Computed values

Calculations on a Re-for-Sn substitution in rutile SnO2 (charge +3) with DFT-r2SCAN (remark: such values missed their lab check, which had only other elements) yield a Sn 3d binding-energy shift from the defect-free crystal in the initial-state approximation (average of 2 atoms 3.2 Å from the defect center) of 1.52 eV.